First-principles data

a suspended 3-cation-layer-thick membrane cut parallel to the (100) plane of polar orthorhombic HfO₂ (Pmn2_1) (indexed on a 3.4 × 5.1 × 3.8 Å cell, bare) was studied in r2SCAN+rVV10 (remark: not checked against measurements), where its energy of the crystal that it was cut from relative to the bulk monoclinic (P21/c) phase equals 109.9 meV per cation.
a freestanding ZrO₂ membrane with (001) faces and 2 cation layers, derived from the polar oIII polymorph (Pca2_1) (polar axis c, in-plane lattice relaxed, with areas as cut, bare, faces named by its polarization as cut) was studied in r2SCAN on r2SCAN+rVV10 geometries (remark: not checked against measurements), where its energy of the crystal that it was cut from relative to the bulk monoclinic (P21/c) phase equals 50.0 meV per cation.